First-principles data

With DFT (r2SCAN), we obtain for an O atom (neighbours Ga at 1.88 Å (which has 4 O), Ga at 1.92 Å (5 O), In at 2.11 Å (4 O); 3.41 Å from the defect) at an O vacancy (charge 0; the missing O was bonded to 2 In and 2 Zn; nearest metals In at 1.8 Å, In at 2.2 Å, Zn at 2.5 Å and Zn at 2.6 Å) in low-density amorphous InGaZnO4 (5.24 g/cm³) (remark: not checked against measurements; a learned potential made the glass; with the core hole its sign may differ) an O 1s binding energy shift without final-state effects, relative to the O average in the defect-free film of 0.02 eV and a defect-induced initial-state shift in the O 1s binding energy of the same atom of -1.10 eV.